Computed values

Within r²SCAN+rVV10 with HSE06 band edges, the strontium stannate (010) (Pnma)/strontium orthotitanate (001) (I4/mmm) heterojunction is found to have a valence band offset ΔEv (positive if lower in Sr2TiO4) of 0.0479 eV and a conduction band offset ΔEc (positive if lower in Sr2TiO4) of 0.0871 eV. a film of Ca2PI (10-14) (R-3m) on cadmium sulfide (110) (F-43m) was studied in r²SCAN+rVV10, where its ideal work of separation (W_sep) equals 0.864 J/m^2, its minimum distance across the interface d_min equals 2.62 Å and its interfacial dipole equals -1.65 eV. Within r²SCAN+rVV10, a film of NbAu2 (10-10) (P6/mmm) on manganese dioxide (100) (P42/mnm) is found to have a minimum distance across the interface d_min of 1.90 Å and an interfacial dipole of -2.86 eV. Within r²SCAN+rVV10 with HSE06 band edges, the lead(II) oxide (100) (Pbcm)/lithium peroxide (0001) (P63/mmc) heterojunction is found to have a valence band offset ΔEv (positive if lower in LiO) of -1.02 eV and a conduction band offset ΔEc (positive if lower in LiO) of -2.48 eV. a film of neodymium orthoborate (101) (Pnma) on strontium oxide (100) (Fm-3m) was studied in r²SCAN+rVV10, where its ideal work of separation (W_sep) equals 1.19 J/m^2, its minimum distance across the interface d_min equals 1.54 Å and its interfacial dipole equals 1.30 eV. Nb2CP MAX phase was studied in DFT-PBEsol, where its shear elastic modulus equals 152 GPa and its elastic modulus equals 378 GPa. rhodium (111) in contact with lanthanum scandate (100) (orthorhombic perovskite structure) was studied in r²SCAN+rVV10 with HSE06 band edges, where its electron injection barrier equals 2.81 eV. Within DFT-r2SCAN, the D03-ordered Fe3Al (210) surface is found to have a surface formation energy of 2.20 J/m^2. Within r²SCAN+rVV10, Fm-3m Cu(110) on I-42d CuBSe2(110) (remark: this method failed a lab check: work of separation) is found to have an ideal work of separation (W_sep) of 1.27 J/m^2. Within r²SCAN+rVV10 with HSE06 band edges, 1L-zirconium diselenide/1L-tungsten sulfoselenide is found to have a conduction band offset ΔEc (positive if lower in WSeS) of -0.897 eV. antimonene on In2Se3-tet was studied in r²SCAN+rVV10, where its interlayer binding energy equals 11.6 meV/Å², its d_interlayer equals 3.67 Å and its interfacial dipole equals -0.0411 eV. a film of Nb3Al2C (100) (P4132) on hafnium oxide (001) (Pbca), fit 2 was studied in r²SCAN+rVV10 (remark: this method failed a lab check: work of separation), where its ideal work of separation (W_sep) equals 2.21 J/m^2. Within r²SCAN+rVV10, Fm-3m TaC(100) on P4/mmm TlAlF4(001) is found to have a minimum distance across the interface d_min of 3.07 Å and an interfacial dipole of 0.369 eV. Within r²SCAN+rVV10, the In3AsP2 (33-1) surface [Cc] is found to have a surface formation energy of 0.79 J/m^2. Within r²SCAN+rVV10 with HSE06 band edges, the gold(III) oxide (110) (Fdd2)/barium tungstate (001) (I41/a) heterojunction is found to have a valence band offset ΔEv (positive if lower in BaWO4) of 1.20 eV and a conduction band offset ΔEc (positive if lower in BaWO4) of -2.52 eV. P-6m2 GaSe(0001) on I4/mmm Na4OI2(001) was studied in r²SCAN+rVV10, where its ideal work of separation (W_sep) equals 0.180 J/m^2, its minimum distance across the interface d_min equals 3.88 Å and its interfacial dipole equals 0.0651 eV. F-43m BAs(111)A on P-3m1 Pr2O3(0001), fit 2 was studied in r²SCAN+rVV10, where its ideal work of separation (W_sep) equals 1.91 J/m^2, its minimum distance across the interface d_min equals 1.43 Å and its interfacial dipole equals 0.601 eV. Within r²SCAN+rVV10 with HSE06 band edges, Pm-3m RbHgF3(110) on Fd-3m Si(110) is found to have a valence band offset ΔEv (positive if lower in Si) of -1.84 eV and a conduction band offset ΔEc (positive if lower in Si) of -0.728 eV. Within r²SCAN+rVV10 with HSE06 band edges, the copper zinc germanium sulfide (110) (I-42m)/potassium bromide (110) (Fm-3m) heterojunction, fit 2 is found to have a valence band offset ΔEv (positive if lower in KBr) of 1.65 eV and a conduction band offset ΔEc (positive if lower in KBr) of -2.21 eV. Within r²SCAN+rVV10 with HSE06 band edges, the MgAl2Se4 (0001) (R-3m)/silicon (111) (Fd-3m) heterojunction, fit 2 is found to have a valence band offset ΔEv (positive if lower in Si) of -0.448 eV and a conduction band offset ΔEc (positive if lower in Si) of 0.395 eV. Within r²SCAN+rVV10, R-3m KYS2(10-14) on Fm-3m LiF(100) is found to have an ideal work of separation (W_sep) of 0.436 J/m^2, a minimum distance across the interface d_min of 2.38 Å and an interfacial dipole of 0.792 eV. Within r²SCAN+rVV10, a film of ruthenium diselenide (100) (Pa-3) on barium zirconate (100) (Pm-3m) is found to have an ideal work of separation (W_sep) of 0.714 J/m^2, a minimum distance across the interface d_min of 2.92 Å and an interfacial dipole of -0.246 eV. 1L-carbon monofluoride/1L-tin monosulfide was studied in HSE06 with r²SCAN's spin-orbit shift, where its computed bandgap of SnS equals 2.13 eV and its computed bandgap of CF equals 4.91 eV. Nb3Si2 (110) (P4/mbm)/barium zinc fluoride (010) (Cmc21) was studied in r²SCAN+rVV10 with HSE06 band edges (remark: this method failed a lab check: a barrier's change between two metals on one substrate), where its electron injection barrier equals 1.08 eV and its hole injection barrier equals 6.09 eV.